Calculated properties

rearranged form of amorphous InGaZnO4 with OH, then modified (added HF: 5.2 per nm²), recoil ejection of ZnF from the surface, kick along the outward normal to the group ZnF as a whole with ligands that it shared with its neighbours, which has 3 Zn-O, 1 Zn-F and 1 F-Zn bonds to the surface and whose Zn lies 3.80 Å below the highest atom, 1.16 nm² cell at 0 K, one trajectory after a recoil of 10.98 eV, the departing fragment being the kicked atoms with any ligands that hung on them, less any that have broken away; r2SCAN molecular dynamics (remark: may be off, as the trajectory didn't conserve energy well; a learned potential made the glass); magnetic moment within the departing fragment's atomic spheres (at 101.79 fs): 0.00 μB; magnetic moment within the departing fragment's atomic spheres (at 124.11 fs): 0.00 μB; magnetic moment within the departing fragment's atomic spheres (at 148.11 fs): 0.00 μB; magnetic moment within the departing fragment's atomic spheres (at 179.61 fs): 0.00 μB; magnetic moment within the departing fragment's atomic spheres (at 212.39 fs): 0.00 μB; magnetic moment within the departing fragment's atomic spheres (at 263.39 fs): 0.00 μB
surface obtained by adding 7.1 F atoms per nm² to bare W(110), recoil ejection of W from the surface, kick along the outward normal to the W atom, which has 10 W-W and 2 W-F bonds to the surface and lies 1.55 Å below the highest atom, 0.85 nm² cell at 0 K, one trajectory after a recoil of 11.98 eV, the departing fragment being the kicked atoms with any ligands that hung on them, less any that have broken away; r2SCAN molecular dynamics; magnetic moment within the departing fragment's atomic spheres (at 15.68 fs): 0.00 μB; magnetic moment within the departing fragment's atomic spheres (at 33.09 fs): 1.43 μB; magnetic moment within the departing fragment's atomic spheres (at 51.88 fs): 2.72 μB; magnetic moment within the departing fragment's atomic spheres (at 74.77 fs): 3.22 μB; magnetic moment within the departing fragment's atomic spheres (at 97.65 fs): 3.33 μB; magnetic moment within the departing fragment's atomic spheres (at 127.07 fs): 3.84 μB
initially bare monoclinic HfO2(-111), then modified (added HCl: 3.1 per nm²), recoil ejection of HfCl from the surface, kick along the outward normal to the group HfCl as a whole, which has 5 Hf-O bonds to the surface and whose Hf lies 2.47 Å below the highest atom, 1.31 nm² cell at 0 K, one trajectory after a recoil of 25.35 eV, the departing fragment being the kicked atoms with any ligands that hung on them, less any that have broken away; r2SCAN molecular dynamics; magnetic moment within the departing fragment's atomic spheres (at 11.8 fs): 0.00 μB; magnetic moment within the departing fragment's atomic spheres (at 22.3 fs): 0.00 μB; magnetic moment within the departing fragment's atomic spheres (at 34.3 fs): 0.00 μB; magnetic moment within the departing fragment's atomic spheres (at 47.8 fs): 0.00 μB; magnetic moment within the departing fragment's atomic spheres (at 62.8 fs): 0.00 μB; magnetic moment within the departing fragment's atomic spheres (at 80.8 fs): 0.00 μB
Si(100)-(2×1), with one H on each dimer atom, then modified (H replaced by I: 5.1 per nm²), recoil ejection of SiI from the surface, kick along the outward normal to the group SiI as a whole, which has 3 Si-Si bonds to the surface and whose Si lies 2.35 Å below the highest atom, 1.18 nm² cell at 0 K, one trajectory after a recoil of 28.13 eV, the departing fragment being the kicked atoms with any ligands that hung on them, less any that have broken away; r2SCAN molecular dynamics; magnetic moment within the departing fragment's atomic spheres (at 8.91 fs): 0.00 μB; magnetic moment within the departing fragment's atomic spheres (at 18.1 fs): 0.00 μB; magnetic moment within the departing fragment's atomic spheres (at 27.41 fs): 0.23 μB; magnetic moment within the departing fragment's atomic spheres (at 36.87 fs): 0.23 μB; magnetic moment within the departing fragment's atomic spheres (at 46.49 fs): 0.15 μB; magnetic moment within the departing fragment's atomic spheres (at 56.3 fs): 0.12 μB